{"compound": "SnAuNiPd", "space_group": "#119", "method": "SevenNet-0 (machine-learned potential)", "volume [Å³/atom]": 16.3}
{"compound": "Nb3C2", "space_group": "#127", "system": "in the unit cell of Nb3B2", "method": "MACE-MPA-0 (machine-learned potential)", "remark": "without LO-TO splitting", "top optical phonon [cm-1]": 531}